DFT results

According to r²SCAN, with independent particles, MgZrNi4 in F-43m, #216 has a 193 nm k value of the film of 1.77, a 193 nm refractive index (RI) of the film of 0.76 and a thickness for OD 3 at 193 nm of 65 nm. According to DFT-PBEsol, Sc3MgN in Pm-3m, #221 has a logarithmically averaged phonon energy ħω_log of 20.4 meV, a London magnetic penetration depth of the defect-free crystal of 143 nm, an intrinsic coherence length ξ0 of 83 nm, a Fermi-surface variation of the superconducting energy gap Δ of 28 % and a twice the first moment of the Eliashberg function α²F(ω) of 312 meV². At the DFT-r2SCAN level, Zr5InPb3 in P63/mcm, #193 shows a volume of 23 Å^3/atom. At the HSE06, with r²SCAN's spin-orbit correction level, LuScO3 in P63cm, #185 shows a calculated absorber energy bandgap (Eg) in the photodiode of 4.56 eV. At the DFT-r2SCAN level, Hg2CdZnS4 in I-42m shows a ρ of 6.10 g/cm³, an E_compound − E_competing phases of 24 meV per atom and an atomization energy per atom of 2.45 eV/atom. According to DFT-r2SCAN, Nb4ZnSi in P4/mcc, #124 has a bulk modulus B of 185 GPa. According to DFT-r2SCAN, V3Re2Ge in P63/mmc, #194 has a bulk modulus B of 260 GPa. At the the Boltzmann equation for a metal (on r²SCAN's electron-phonon coupling, with PBEsol's spin-orbit correction) level, PtAg8 in I4/mmm, #139 shows an electronic mean free path ℓ at T = 300 K from r²SCAN, with any spin–orbit coupling correction included of 39.1 nm, a resistivity due to phonon scattering at 300 K, calculated with the r2SCAN functional and any correction for spin-orbit interaction of 3.44 μΩ-cm, a r2SCAN resistivity of a square wire of width 8 nm at 300 K, including any spin-orbit correction of 13.1 μΩ-cm, a Drude relaxation time at 300 K (r2SCAN, with any spin-orbit correction) of 34.6 fs, a resistivity anisotropy ρ_max/ρ_min (r2SCAN, with any spin-orbit correction) of 1.28 and an electrical resistivity due to phonon scattering at 300 K in the direction of highest conductivity (r²SCAN plus any spin-orbit coupling correction) of 3.19 μΩ-cm.